bare Ru(0001) slab, reaction C2H5S* + H2O → C2H6S + OH* at a full inhibitor layer of diethyl sulfide (bound by Et2S → C2H5S* + C2H5*; 2.5 per nm²), A = 1.57 nm² per cell / r2SCAN+rVV10 (remark: the reference surface relaxed to a lower form) / atoms-in-molecules (AIM) charge of the reacting S atom at the transition state: -0.17 e / atoms-in-molecules (AIM) charge of the reacting O atom at the transition state: -1.12 e / atoms-in-molecules (AIM) charge of the reacting H atom at the transition state: 0.14 e
bare TiN(100) surface, MoO2Cl2 adsorbed on a full inhibitor layer of iodoethane (bound by EtI → C2H5* + I*; 1.7 per nm²), A = 1.78 nm² per cell / optB88-vdW//r2SCAN+rVV10 (remark: not checked against measurements) / molecular E_ads, negative for exothermic adsorption: -3.35 eV
hydroxyl-covered hexagonal La₂O₃(0001) (OH coverage 10.0 nm⁻²), reaction O-H* + HfCl4 → O-HfCl3* + HCl at a full inhibitor layer of aniline (bound by aniline + OH* → C6H6N* + H2O; 3.3 per nm²), less one molecule per cell,, A = 1.20 nm² per cell / rev-vdW-DF2//r2SCAN+rVV10 (remark: not checked against measurements; the slab has a lower form; the surface has many forms, and lower ones may exist) / ΔE_rxn (separated reactants → separated products): -1.25 eV
Si0.5Ge0.5(100), with OH on each dimer's Si and H on its Ge, on alternate sides of the row, reaction O-H* + Hf(NMe2)4 → O-Hf(NMe2)3* + HNMe2 (Hf(NMe2)4 = tetrakis(dimethylamido)hafnium) at a full inhibitor layer of (dimethylamino)trimethylsilane (bound by SiMe3(NMe2) + H* → SiC3H9* + C2H7N; 3.3 per nm²), less one molecule per cell,, 1.22 nm² cell / r2SCAN+rVV10 (remark: not checked against measurements; from a constrained structure, not a true saddle; one random arrangement of the alloy) / ETS − E(separated reactants): -0.64 eV / activation barrier from the adsorbed state: 0.15 eV
amorphous Si3N4 with 4.3 NH2 and 4.3 NH per nm², reaction N-H* + Rh(acac)3 → N-Rh(acac)2* + Hacac (Rh(acac)3 = tris(acetylacetonato)rhodium), 2.33 nm² cell / HSE06-D3(BJ)//r2SCAN+rVV10 (remark: r2SCAN+rVV10 missed its lab check on barriers; a lower path may exist; its edge-sharing tetrahedra may be unusually reactive; one patch of a glass that a learned potential made; the slab has a lower form) / activation barrier from the adsorbed state: 1.70 eV / ETS − E(separated reactants): 0.47 eV
OH-terminated a-MoO₃ (4.1 OH/nm²) as a model for molybdenum native oxide, reaction Mo(PhEt)2 → C16H19Mo* + H* (by C-H scission; Mo(PhEt)2 = bis(ethylbenzene)molybdenum), A = 1.46 nm² per cell / r2SCAN+rVV10 (remark: one patch of a glass that a learned potential made) / bond distance of the new H-O bond in the final state: 0.96 Å / bond distance of the new C-Mo bond in the final state: 2.18 Å
hydroxylated rutile-type SnO₂(110) with 4.7 μ1-OH and 4.7 μ2-OH per nm², MoCl5 adsorbed, A = 1.29 nm² per cell / transition-state theory on optB88-vdW//r2SCAN+rVV10 (remark: not checked against measurements; includes a surface proton's move; sensitive to the slab's thickness) / molecular desorption activation energy from the local Arrhenius slope at 250 °C: 1.83 eV / common logarithm of k_des in s⁻¹ for the molecularly adsorbed species leaving intact at 150 °C: -3.9 / common logarithm of k_des in s⁻¹ for the molecularly adsorbed species leaving intact at 250 °C: 0.3 / common logarithm of k_des in s⁻¹ for the molecularly adsorbed species leaving intact at 350 °C: 3.1 / common logarithm of k_des in s⁻¹ for the molecularly adsorbed species leaving intact at 450 °C: 5.2
a-HfO₂ with a surface OH coverage of 6.7 per nm², HfCl4 adsorbed on a full inhibitor layer of 1,2-ethanedithiol (bound by ethanedithiol + OH* → C2H5S2* + H2O; 3.3 per nm²), A = 1.19 nm² per cell / r2SCAN+rVV10 (remark: one patch of a glass that a learned potential made) / nearest-neighbor distance from the molecule's Hf to inhibitor S: 2.79 Å / precursor Hf height above the top non-hydrogen atom of the undisturbed layer: 0.9 Å / Bader charge of the adsorbate: -0.16 e
Si(100)-(2×1), with one H on each dimer atom, carrying the product of Si-H* + MoO2Cl2 → Si-MoO2Cl* + HCl (with one of its O inserted into a bond of the surface), reaction MoOCl(μ-O)* + H2 → MoHO(μ-O)* + HCl, 1.18 nm² supercell, gas pressure 10 Pa / transition-state theory on HSE06-D3(BJ)//r2SCAN+rVV10 (remark: not checked against measurements; a barrierless path may exist; a lower path may exist; a spin crossing wasn't calculated; a structure isn't fully relaxed; the precursor's own reaction is doubtful) / log10 of the reaction probability per surface collision at 250 °C: -13.4
bare NiSi(010) surface, indexed in Pnma with b as the shortest axis, reaction [C4H9S]* + Ru(tmm)(CO)3 → [C4H9S]Ru(tmm)(CO)2* + CO (Ru(tmm)(CO)3 = tricarbonyl(trimethylenemethane)ruthenium) at a full inhibitor layer of butanethiol (bound by BuSH → C4H9S* + H*; 4.4 per nm²), less one molecule per cell,, A = 1.13 nm² per cell / optB88-vdW//r2SCAN+rVV10 (remark: not checked against measurements; a spectator ligand has slipped on or left its metal; from a constrained structure, not a true saddle; the products lie above the transition state; the reference layer relaxed to a lower form; the slab has a lower form) / ETS − E(separated reactants): 1.93 eV
bare W(110) slab, reaction MoCl5 → MoCl4* + Cl* at a full inhibitor layer of (3-aminopropyl)triethoxysilane (bound by APTES → SiC7H18NO2* + C2H5O*; 1.3 per nm²), less one molecule per cell,, A = 1.48 nm² per cell / r2SCAN+rVV10 (remark: not checked against measurements; other bonds change too) / reaction energy from the separated reactants to the adsorbed products: -7.56 eV
methylated a-SiO₂ slab modeling SiOCH, bearing 2.8 Si-CH₃ groups and 1.4 OH groups per nm², reaction C2H3O2* + N2H4 → AcOH + NHNH2* at a full inhibitor layer of acetic acid (bound by AcOH + OH* → C2H3O2* + H2O; 0.7 per nm²), A = 1.45 nm² per cell / r2SCAN+rVV10 (remark: this method missed its lab check on layers' densities and losses; one patch of a glass that a learned potential made; the slab may have a lower form) / reaction energy from the separated reactants to the adsorbed products: -0.08 eV / ΔE_rxn (separated reactants → separated products): 0.42 eV / energy of desorption of the volatile product: 0.50 eV
Mo(110) with a (2×1) overlayer of 0.5 ML O in threefold hollow sites, reaction Ru(EtCp)2 → C14H17Ru* + H* (by C-H scission, on the surface's metal atoms; Ru(EtCp)2 = bis(ethylcyclopentadienyl)ruthenium), A = 1.12 nm² per cell / rev-vdW-DF2//r2SCAN+rVV10 (remark: not checked against measurements) / reaction energy from the separated reactants to the adsorbed products: -1.03 eV
bare Cu(111) slab, reaction RuO4 → RuO4* (between the inhibitors) at a full inhibitor layer of thiophene (bound by thiophene → C4H3S* + ½ H2; 4.7 per nm²), A = 1.48 nm² per cell / r2SCAN+rVV10 (remark: not checked against measurements; the inhibitors move aside, over an unknown barrier) / reaction energy from the separated reactants to the adsorbed products: -2.49 eV
a-WO₃ with 4.1 OH/nm² (W native oxide model), reaction O-[C6H11]* + MoCl5 → O-MoCl4* + [C6H11]Cl at a full inhibitor layer of 3-hexyne (bound by hexyne + H* → C6H11*; 2.7 per nm²), less one molecule per cell,, 1.46 nm² supercell, gas pressure 10 Pa / transition-state theory on optB88-vdW//r2SCAN+rVV10 (remark: not checked against measurements; a higher saddle may lie on the way; from a constrained structure, not a true saddle; may be too low, as electrons probably enter the slab's coarsely sampled conduction band; one patch of a glass that a learned potential made; other bonds change too; with estimated vibrations) / log10 of the net turnover frequency in s⁻¹ at 250 °C, neglecting competing reactions: -22.3 / log10 of the net turnover frequency in s⁻¹ at 400 °C, neglecting competing reactions: -17.6 / log10 of the net turnover frequency in s⁻¹ at 550 °C, neglecting competing reactions: -14.6
hydroxylated monoclinic ZrO2(-111), with 4.5 bridging OH per nm², reaction O-H* + MoO2(acac)2 → O-MoO(OH)(acac)2* (MoO2(acac)2 = bis(acetylacetonato)dioxomolybdenum), 1.33 nm² cell, gas at 10 Pa / transition-state theory on HSE06-D3(BJ)//r2SCAN+rVV10 (remark: r2SCAN+rVV10 missed its lab check on sticking probabilities; crowded by its periodic images; includes a rearrangement of the surface; other bonds change too; the product can fall back, so it assumes a further step that takes 1 s; with estimated vibrations) / log10 of the net turnover frequency in s⁻¹ at 150 °C, neglecting competing reactions: -4.6 / log10 of the net turnover frequency in s⁻¹ at 250 °C, neglecting competing reactions: -1.4 / log10 of the net turnover frequency in s⁻¹ at 350 °C, neglecting competing reactions: -1.1 / log10 of the net turnover frequency in s⁻¹ at 450 °C, neglecting competing reactions: -3.3
bare Pt(111) slab, MoCl5 adsorbed on a full inhibitor layer of pyridine (bound by pyridine → C5H4N* + ½ H2; 4.2 per nm²), less one molecule per cell,, A = 1.67 nm² per cell / r2SCAN+rVV10 (remark: not checked against measurements; the inhibitors move aside, over an unknown barrier) / molecular E_ads, negative for exothermic adsorption: -2.41 eV
bare cubic TaN(100), distorted, pentakis(dimethylamido)tantalum adsorbed on a full inhibitor layer of bis(dimethylamino)dimethylsilane (bound by SiMe2(NMe2)2 → SiC4H12N* + C2H6N*; 1.3 per nm²), 1.54 nm² cell / optB88-vdW//r2SCAN+rVV10 (remark: not checked against measurements; its electronic state is in doubt; the ideal slab's distortion is peculiar to this cell) / molecular E_ads, negative for exothermic adsorption: -1.10 eV
a-Ta₂O₅ (4.7 OH/nm²) bearing O-MoO₂(acac)* formed by O-H* + MoO₂(acac)2 → O-MoO₂(acac)* + Hacac, reaction MoO2(acac)* + H2 → MoHO2* + Hacac, A = 1.27 nm² per cell / r2SCAN+rVV10 (remark: one patch of a glass that a learned potential made; the precursor's own reaction is doubtful; the reference surface relaxed to a lower form; the slab has a lower form) / zero-point vibrational energy (ZPVE) correction to the transition-state energy vs separated reactants: 0.11 eV
OH-terminated wz-CoO(0001), 5.7 bridge-bonded OH per nm², a model for cobalt's native oxide, reaction Ru(PhEt)(Et-chd) → Ru(PhEt)* + Et-chd (Ru(PhEt)(Et-chd) = (1-ethyl-1,4-cyclohexadiene)(ethylbenzene)ruthenium), 1.40 nm² supercell, gas pressure 10 Pa / transition-state theory on optB88-vdW//r2SCAN+rVV10 (remark: r2SCAN+rVV10 missed its lab check on sticking probabilities; a lower path may exist; this method nearly closes the oxide's gap) / log10 of the reverse rate constant in s⁻¹ at 250 °C: 0.9 / log10 of the reaction probability per surface collision at 250 °C: -4.8
disordered RuO₂ layer on Ru(0001), with 3.8 OH per nm² (a model of ruthenium's native oxide), H2O adsorbed on a full inhibitor layer of butanethiol (bound by BuSH + OH* → C4H9S* + H2O; 3.8 per nm²), A = 1.57 nm² per cell / transition-state theory on optB88-vdW//r2SCAN+rVV10 (remark: r2SCAN+rVV10 missed its lab check on layers' densities and losses; its electronic state is in doubt; one patch of a glass that a learned potential made) / molecular desorption activation energy from the local Arrhenius slope at 250 °C: 0.68 eV / common logarithm of k_des in s⁻¹ for the molecularly adsorbed species leaving intact at 150 °C: 9.1 / common logarithm of k_des in s⁻¹ for the molecularly adsorbed species leaving intact at 250 °C: 10.7 / common logarithm of k_des in s⁻¹ for the molecularly adsorbed species leaving intact at 350 °C: 11.8 / common logarithm of k_des in s⁻¹ for the molecularly adsorbed species leaving intact at 450 °C: 12.5